Computed values

ordered W0.25Mo0.75Se0.25Te1.75, free-standing 2D crystal | GGA-PBE (remark: doubtful) | work function 3.73 eV
ordered CsNiCl1.5I1.5 (Cm, no. 8), +1% uniaxial strain along [001] | HSE | computed band gap 2.83 eV
Ba2ZrSnO6 (P4/mmm, no. 123) | SevenNet-0 (machine-learned potential) | lowest optical phonon at the zone centre (negative if imaginary) 76.24 cm⁻¹
VRuSi (P-62m, no. 189) | PET-OMat-S (machine-learned potential) | shear modulus (Hill average) 81.38 GPa | Young's modulus (Hill average) 215.7 GPa | elastic constant C11 334.7 GPa | elastic constant C12 149.1 GPa | elastic constant C13 163.7 GPa | elastic constant C33 244.7 GPa
Rb2Se5 (P212121, no. 19), on the lattice of Cs2Se5 | GGA-PBE | mean electron mass 1.77 m_e
anti-CdI2-type tungsten semicarbide | r²SCAN | energy of formation 0.04 eV/atom; vs experimental value: formation enthalpy = -26.4 kJ/mol (298 K)
Ag2MgC2O6 (R-3, no. 148) | HSE | computed band gap 3.23 eV
ordered Ba2MgInSi1.5Ge0.5 (Fmm2, no. 42), +1% uniaxial strain along [001] | GGA-PBEsol | density of states within about 0.4 eV of the Fermi level 0.487 states/eV per atom | energy relative to the unstrained cell 0.769 meV/atom | uniaxial stress, positive in tension 0.834 GPa